1. Na3B3O4(OH)4 [Cc], holes: HSE06+SOC (remark: The holes are so heavy that they may hop rather than move in bands, which the calculation assumes) thermoelectric power at 600 K and a carrier density of 1e+18 cm⁻³ 826 μV/K, thermoelectric power at 600 K and a carrier density of 1e+19 cm⁻³ 628 μV/K, thermoelectric power at 600 K and a carrier density of 1e+20 cm⁻³ 429 μV/K, thermoelectric power at 600 K and a carrier density of 1e+21 cm⁻³ 228 μV/K
2. Li2SeO4·H2O [P21], electrons: HSE06+SOC thermoelectric power at 600 K and a carrier density of 1e+18 cm⁻³ -531 μV/K, thermoelectric power at 600 K and a carrier density of 1e+19 cm⁻³ -335 μV/K, thermoelectric power at 600 K and a carrier density of 1e+20 cm⁻³ -153 μV/K, thermoelectric power at 600 K and a carrier density of 1e+21 cm⁻³ -37 μV/K
3. BaMgF4 [Cmc21], electrons: HSE06+SOC thermoelectric power at 600 K and a carrier density of 1e+18 cm⁻³ -502 μV/K, thermoelectric power at 600 K and a carrier density of 1e+19 cm⁻³ -306 μV/K, thermoelectric power at 600 K and a carrier density of 1e+20 cm⁻³ -130 μV/K
4. tetragonal barium hydride iodide [P4/nmm], free holes: HSE06+SOC thermoelectric power at 600 K and a carrier density of 1e+18 cm⁻³ 548 μV/K, thermoelectric power at 600 K and a carrier density of 1e+19 cm⁻³ 352 μV/K, thermoelectric power at 600 K and a carrier density of 1e+20 cm⁻³ 175 μV/K, thermoelectric power at 600 K and a carrier density of 1e+21 cm⁻³ 88 μV/K
5. orthorhombic ScAsS$_{3}$ [Pnma], free holes: r²SCAN+SOC (remark: The undoped crystal's own electrons and holes change the coefficient by 10 μV/K or more up to 10¹⁸ per cm³ at 900 K, and the second set's often at heavier doping and lower temperature too. Those values hang on the gap, and on giving electrons and holes the same relaxation time. r2SCAN usually makes a gap too narrow. HSE06 gives these bands a gap of 1.58 eV) thermoelectric power at 600 K and a carrier density of 1e+18 cm⁻³ 660 μV/K, thermoelectric power at 600 K and a carrier density of 1e+19 cm⁻³ 462 μV/K, thermoelectric power at 600 K and a carrier density of 1e+20 cm⁻³ 267 μV/K, thermoelectric power at 600 K and a carrier density of 1e+21 cm⁻³ 90 μV/K
6. Sr3Ag2Sc2O5S2 [I4/mmm], electrons: r²SCAN+SOC thermoelectric power at 600 K and a carrier density of 1e+18 cm⁻³ -510 μV/K, thermoelectric power at 600 K and a carrier density of 1e+19 cm⁻³ -314 μV/K, thermoelectric power at 600 K and a carrier density of 1e+20 cm⁻³ -136 μV/K
7. tetragonal Ba$_{2}$Sr$_{2}$Bi$_{2}$S [I4/mmm], free holes: HSE06+SOC thermoelectric power at 600 K and a carrier density of 1e+18 cm⁻³ 515 μV/K, thermoelectric power at 600 K and a carrier density of 1e+19 cm⁻³ 328 μV/K, thermoelectric power at 600 K and a carrier density of 1e+20 cm⁻³ 145 μV/K, thermoelectric power at 600 K and a carrier density of 1e+21 cm⁻³ 32 μV/K
8. cubic strontium yttrate [Fd$\bar{3}$m], conduction electrons: r²SCAN+SOC thermoelectric power at 600 K and a carrier density of 1e+18 cm⁻³ -488 μV/K, thermoelectric power at 600 K and a carrier density of 1e+19 cm⁻³ -293 μV/K, thermoelectric power at 600 K and a carrier density of 1e+20 cm⁻³ -125 μV/K, thermoelectric power at 600 K and a carrier density of 1e+21 cm⁻³ -67 μV/K
9. monoclinic SrNb$_{2}$V$_{2}$O$_{11}$ [Cm], free holes: HSE06+SOC thermoelectric power at 600 K and a carrier density of 1e+18 cm⁻³ 753 μV/K, thermoelectric power at 600 K and a carrier density of 1e+19 cm⁻³ 555 μV/K, thermoelectric power at 600 K and a carrier density of 1e+20 cm⁻³ 358 μV/K, thermoelectric power at 600 K and a carrier density of 1e+21 cm⁻³ 178 μV/K
10. monoclinic La$_{4}$N$_{2}$S$_{3}$ [C2/m], free holes: HSE06+SOC thermoelectric power at 600 K and a carrier density of 1e+18 cm⁻³ 680 μV/K, thermoelectric power at 600 K and a carrier density of 1e+19 cm⁻³ 482 μV/K, thermoelectric power at 600 K and a carrier density of 1e+20 cm⁻³ 289 μV/K, thermoelectric power at 600 K and a carrier density of 1e+21 cm⁻³ 133 μV/K
11. zircon-type scandium orthoarsenate [I4$_{1}$/amd], free holes: HSE06+SOC thermoelectric power at 600 K and a carrier density of 1e+18 cm⁻³ 808 μV/K, thermoelectric power at 600 K and a carrier density of 1e+19 cm⁻³ 610 μV/K, thermoelectric power at 600 K and a carrier density of 1e+20 cm⁻³ 413 μV/K, thermoelectric power at 600 K and a carrier density of 1e+21 cm⁻³ 224 μV/K
12. tetragonal BaMgBiF [P4/nmm], conduction electrons: r²SCAN+SOC (remark: The undoped crystal's own electrons and holes change the coefficient by 10 μV/K or more up to 10¹⁸ per cm³ at 900 K, and the second set's often at heavier doping and lower temperature too. Those values hang on the gap, and on giving electrons and holes the same relaxation time. r2SCAN usually makes a gap too narrow. HSE06 gives these bands a gap of 0.90 eV) thermoelectric power at 600 K and a carrier density of 1e+18 cm⁻³ -486 μV/K, thermoelectric power at 600 K and a carrier density of 1e+19 cm⁻³ -292 μV/K, thermoelectric power at 600 K and a carrier density of 1e+20 cm⁻³ -136 μV/K, thermoelectric power at 600 K and a carrier density of 1e+21 cm⁻³ -71 μV/K